Calculated properties

* monoclinic hafnia, defect pair of Sc incorporated on the Hf sublattice and the H interstitial, charge +1, spin 1/2, about C1 symmetry, nucleus: Sc with 7 O at 2.10 to 2.27 Å and 1 H at 2.27 Å, part of the defect, 2.27 Å from the atom with the most spin: PBEsol on HSE06 geometries spin density integrated over the atom's Voronoi cell -0.008 electrons
* zinc-blende indium phosphide, defect pair of a vacant In site and the H interstitial, charge -1, spin 1/2, about Cs symmetry, nucleus: In with 4 P at 2.54 to 2.57 Å, 2.56 Å from the atom with the most spin, mean of 2 alike: HSE spin density integrated over the atom's Voronoi cell 0.004 electrons, integrated s spin density inside the atomic PAW sphere -0.004 electrons, integrated p spin density inside the atomic PAW sphere -0.004 electrons, d-projected spin magnetization within the atom's PAW sphere 0.010 electrons
* monoclinic ZrO2 in P21/c, C on O's site next to Nb on Zr's site, charge 0, spin 1/2, on the O site with 4 Zr at a mean 2.21 Å, about C1 symmetry, nucleus: Zr with 6 O at 2.04 to 2.29 Å and 1 C at 2.38 Å, 2.38 Å from the atom with the most spin: r2SCAN on HSE06 geometries (remark: this charge is never the stable one) spin density integrated over the atom's Voronoi cell 0.071 electrons
* HfSiO4 in I41/amd, P on Si's site next to Si on Hf's site, charge 0, spin 1/2, about C1 symmetry, nucleus: Hf with 8 O at 2.11 to 2.26 Å, 6.21 Å from the atom with the most spin: PBEsol on HSE06 geometries spin density integrated over the atom's Voronoi cell 0.001 electrons
* diamond cubic Si in Fd-3m, In on Si's site next to Pt on Si's site, charge 0, spin 1/2, about Cs symmetry, nucleus: Si with 4 Si at 2.36 Å, 7.85 Å from the atom with the most spin, mean of 2 alike: r2SCAN on HSE06 geometries spin density integrated over the atom's Voronoi cell 0.018 electrons
* rutile SnO2 in P42/mnm, Pd on Sn's site, charge +1, spin 1/2, about C2v symmetry, nucleus: Sn with 6 O at 2.06 to 2.13 Å, 4.84 Å from the atom with the most spin: DD-PBE0 on HSE06 geometries spin density integrated over the atom's Voronoi cell 0.000 electrons
* sinoite (disilicon dinitride oxide), vanadium incorporated on the Si sublattice, charge -1, spin 1, about C1 symmetry, nucleus: Si with 1 O at 1.64 Å and 3 N at 1.67 to 1.74 Å, 3.0 Å from the atom with the most spin, mean of 2 alike: DD-PBE0 on HSE06 geometries spin density integrated over the atom's Voronoi cell 0.007 electrons
* hexagonal lanthana, Co incorporated on the La sublattice, charge +1, spin 5/2, about C3v symmetry, nucleus: La with 7 O at 2.36 to 2.67 Å, 3.99 Å from the atom with the most spin, mean of 6 alike: HSE spin density integrated over the atom's Voronoi cell 0.004 electrons, integrated p spin density inside the atomic PAW sphere 0.001 electrons, d-projected spin magnetization within the atom's PAW sphere 0.001 electrons, f component of the site's PAW-sphere spin magnetisation 0.001 electrons
* 3C-silicon carbide in No. 216, Zn incorporated on the Si sublattice, 3C polytype, charge 0, spin 1, about C3v symmetry, nucleus: C with 4 Si at 1.89 to 1.90 Å, 2.96 Å from the atom with the most spin, mean of 6 alike: r2SCAN on HSE06 geometries spin density integrated over the atom's Voronoi cell 0.049 electrons
* periclase (magnesium oxide), defect pair of Li incorporated on the Mg sublattice and Ti incorporated on the Mg sublattice, charge 0, spin 1/2, about Cs symmetry, nucleus: Ti with 6 O at 1.97 to 2.13 Å, part of the defect and with the most spin: r2SCAN on HSE06 geometries spin density integrated over the atom's Voronoi cell 0.882 electrons
* zircon-type ZrSiO4, defect pair of the H interstitial and the H interstitial, charge -1, spin 1/2, about C1 symmetry, nucleus: Zr with 8 O at 2.15 to 2.30 Å and 2 H at 2.29 to 2.46 Å, 3.63 Å from the atom with the most spin: DD-PBE0 on HSE06 geometries (remark: this charge is never the stable one) spin density integrated over the atom's Voronoi cell 0.092 electrons
* anatase TiO2 in I41/amd, Ni on Ti's site, charge +1, spin 1/2, about Cs symmetry, nucleus: Ti with 6 O at 1.87 to 2.39 Å, 2.39 Å from the atom with the most spin: DD-PBE0 on HSE06 geometries (remark: a lower, rearranged state exists) spin density integrated over the atom's Voronoi cell -0.007 electrons
* diamond-cubic Ge in Fd-3m, interstitial Co, at the measured lattice, charge +1, spin 1, about Td symmetry, nucleus: Ge with 4 Ge at 2.45 to 2.49 Å and 1 Co at 2.85 Å, 2.85 Å from the atom with the most spin, mean of 6 alike: HSE spin density integrated over the atom's Voronoi cell -0.010 electrons, integrated s spin density inside the atomic PAW sphere 0.002 electrons, integrated p spin density inside the atomic PAW sphere -0.008 electrons, d-projected spin magnetization within the atom's PAW sphere 0.002 electrons
* β-gallium(III) oxide in No. 12, defect pair of Fe incorporated on the Ga sublattice and S incorporated on the O sublattice, charge +2, spin 5/2, on the O site with 3 Ga at a mean 1.91 Å and the Ga site with 6 O at a mean 2.00 Å, about C1 symmetry, nucleus: Ga with 4 O at 1.84 to 1.86 Å, 3.37 Å from the atom with the most spin: DD-PBE0 on HSE06 geometries spin density integrated over the atom's Voronoi cell 0.007 electrons
* cubic Y2O3 in Ia-3, N on O's site next to N on O's site, charge +2, spin 1, about C2 symmetry, nucleus: Y with 5 O at 2.17 to 2.28 Å and 1 N at 2.56 Å, 2.56 Å from the atom with the most spin, mean of 4 alike: r2SCAN on HSE06 geometries spin density integrated over the atom's Voronoi cell 0.027 electrons
* bixbyite indium(III) oxide in No. 206, defect pair of Hf incorporated on the In sublattice and Mg incorporated on the In sublattice, charge +1, spin 1/2, on the In site with 6 O at a mean 2.18 Å and the In site with 6 O at a mean 2.19 Å, about C1 symmetry, nucleus: Hf with 6 O at 2.04 to 2.18 Å, part of the defect, 4.98 Å from the atom with the most spin: HSE spin density integrated over the atom's Voronoi cell 0.000 electrons